Nb₅Ga (P2/m) (+1.5% [100] uniaxial strain, lateral dimensions fixed) was studied in GGA-PBEsol (remark: doubtful: it relaxed to a cell whose proportions differ from the given one's by over 8%), where its wavenumber of the lowest-lying optical phonon at the Brillouin zone centre (negative if imaginary) equals 90.86 cm-1.
Within r2SCAN-L, TiMnRu2 (P4/mmm) is found to have a net magnetization of 0.8 μB per atom.
Within vdW-DF3-opt2, BaAg₂Al (R3̄m) is found to have a cell volume per atom of 26 Å³ per atom.
In2Ga3AlN6 (P3m1) was studied in GFN1-xTB (tight binding), where its wavenumber of the lowest-lying optical phonon at the Brillouin zone centre (negative if imaginary) equals 40.38 cm-1.
Within optB88-vdW, Pt₅Au (P4/mmm) (under biaxial strain of -2.4% in the (001) plane) (remark: doubtful) is found to have a total energy per atom referenced to zero strain of 11.46 meV per atom.
Zn₂ScIn₃O₈ (R3̄m) was studied in MACE-MPA-0 (machine-learned potential), where its ΔHf equals -2.0 eV atom⁻¹.
Al₂SnTe (I4̄2d) was studied in HSE, where its ΔHf equals -0.2 eV atom⁻¹.
Al₂BP₂As (I4̄m2) (under biaxial strain of -2.4% in the (001) plane) was studied in PET-OMat-S (machine-learned potential), where its cell volume per atom equals 18 Å³ per atom.
Within GGA-PBEsol, AlWN₃ (P2₁/m) (remark: doubtful) is found to have a hole eff. mass (directional harmonic avg.) of 1.107 mₑ.
La₄SeO₃ (Pm3̄m) was studied in GGA-PBEsol, where its longitudinal acoustic velocity (polycrystalline average) equals 5.112 km s⁻¹, its isotropic aggregate VS equals 2.851 km s⁻¹ and its θD from elastic constants equals 349.2 K.
Within PET-MAD-S 1.6 (machine-learned potential), InGa2Al2Sb5 (I-4m2) is found to have a wavenumber of the lowest-lying optical phonon at the Brillouin zone centre (negative if imaginary) of 41.15 cm-1.
KScCdF₆ (P312) was studied in r2SCAN+SOC, where its average electron effective mass equals 0.71 mₑ.
Within r²SCAN, ZnCd₃Sb₄P₄ (P1) is found to have a ρ of 5.441 g cm⁻³, a mean nearest-neighbour distance of 2.454 Å, a lattice parameter a of 6.124 Å, a lattice parameter b of 6.311 Å, a c-axis length of 9.039 Å and a mean interatomic distance between cadmium and its 4 nearest neighbouring atoms of 2.789 Å.
Within GW (G₀W₀@r2SCAN), ordered In₀.₈Ga₀.₂P (R3m) (at the lattice parameters of In₄GaAs₅) is found to have a calculated smallest direct gap of 0.700 eV. When unstrained In0.8Ga0.2P (alloy, F-43m) is measured, the band gap is 1.54 eV (single crystal, 300 K, direct, absorption).
HfTa₃C₄ (Cmmm) was studied in r²SCAN, where its λep equals 0.786 and its conduction-electron mean free path at 300 K equals 4.363 nm.
MgMnNi₄Au₂N₂ (I4/mmm) was studied in OFR2 (remark: not the ground state), where its ΔHf equals -0.3 eV atom⁻¹.
Within r²SCAN, Y₃Ru₂In (P4/mmm) is found to have a lattice parameter a of 3.466 Å, a c-axis length of 10.96 Å, a ρ of 7.365 g cm⁻³, a mean nearest-neighbour distance of 2.987 Å, a d_min(Y–first shell) of 2.912 Å and a longest Y–neighbour distance in the first coordination sphere of 3.466 Å.
Na₅LiO₆ (R32) was studied in r2SCAN+D3(BJ)-ATM, where its average electron effective mass equals 0.62 mₑ.
Within r²SCAN, ZrRhPt (P6₃/mmc) is found to have a cell volume per atom of 17 Å³ per atom.
Within HSE, Ag₂B₂SeTe₃ (C2) is found to have a calculated bandgap energy of 1.8 eV.
Within LDA+SOC, KRhSe₂ (P3̄m1) is found to have an average electron effective mass of 0.32 mₑ.
Within r2SCAN+SOC, SrAu2AgAl2 (P-3m1) (remark: doubtful: it includes the strain energy of another functional's geometry) is found to have a ΔHf of -0.6 eV atom⁻¹.
Within PET-MAD-S 1.6 (machine-learned potential), Cs2CaGeCl6 (Fm-3m) is found to have a bulk modulus B0 of 28 GPa.
Within vdW-DF2, NbRuPdCu (Pmmm) is found to have a cell volume per atom of 16 Å³ per atom.
Within GGA-PBEsol, BeCu2GeTe4 (I-42m) is found to have a density of electronic states g(E) within roughly 0.4 eV on either side of the Fermi level of 0.243 states/eV per atom.
Y₂BiO₂ (I4/mmm) was studied in r²SCAN, where its lattice parameter a equals 3.869 Å, its c-axis length equals 13.49 Å, its ρ equals 6.888 g cm⁻³ and its mean nearest-neighbour distance equals 2.491 Å. Experimentally, it has a = 3.873, c = 13.264 Å (ThCr2Si2 type, polycrystal, nominal O content x = 1.6, excess interstitial O, powder XRD Rietveld).
PtRhCu₂ (Cmmm) was studied in PET-OMat-S (machine-learned potential), where its bulk modulus B0 equals 183 GPa.
Within r²SCAN, FrRbAg₂Te₂ (P3̄m1) (at p = 1.5 GPa) is found to have a calculated smallest direct gap of 0.947 eV.
VCr₂Co₆Al₃ (Immm) was studied in GGA-PBEsol, where its ΔHf equals -0.3 eV atom⁻¹.
Within HISS, Ag2CO3 (P21/m) (+2.25% shear strain between [001] and [010]) is found to have a calculated smallest direct gap of 3.642 eV, a total energy per atom referenced to zero strain of 0.505 meV per atom and a shearing stress of 0.537 GPa.
GaVO4 (Cmcm) was studied in AM05, where its average electron effective mass equals 2.66 mₑ.
RbSc2Cl7 (Cmmm) was studied in r2SCAN+D3(BJ)-ATM, where its average electron effective mass equals 1.35 mₑ.